Calculated properties

Crystal; Space group; System; Theory; Remark; Result; measured
SbSi3N3 (10-10) surface; P63mc; -; G0W0 from r²SCAN, with the vacuum from r²SCAN; -; "ionisation energy by G0W0 6.29 eV; electron affinity by G0W0 3.47 eV"; -
lonsdaleite Si; -; -; HSE06 with spin-orbit coupling; -; "excess of the least direct gap over the band gap by HSE06 with spin-orbit coupling 0.74 eV; narrowing of HSE06's band gap by spin-orbit coupling 0.02 eV"; -
LaCuAl3; P4/nmm; -; r²SCAN; the magnetic order is undecided; net magnetic moment 0.10 μB per atom; -
LiTl5Ag4S10; I-4; -; HSE; -; theoretical band gap 0.73 eV; -
MgSi4C3N2; I-4m2; -; r²SCAN+rVV10; -; "shear modulus 155 GPa; Young's modulus 374 GPa"; -
FeCo2Ni2Zn; P4/mmm; -; r²SCAN; -; formation energy -0.09 eV per atom; -
BiCl3; P63/mmc; -; r²SCAN+D4; -; "density 3.93 g/cm³; energy above competing phases 93 meV/atom"; BiCl3 (Pna21): density = 4.75 g/cm³ (printed as specific gravity)
TaPd2Cu; Pmmn; -; r²SCAN; -; net magnetic moment 0.00 μB per atom; -
Ir5Ge2B; I4/mcm; -; r²SCAN; -; theoretical band gap 0.00 eV; -
HfNiPd; P4/nmm; neutral V(Ni), nickel-rich environment; r²SCAN; -; formation energy 1.08 eV; -
Mg8InBi6 (11-23) surface; R-3; -; r²SCAN+rVV10; -; surface energy 0.47 J/m²; -
Mn6SiB2; Immm; -; r²SCAN; -; formation energy -0.24 eV per atom; -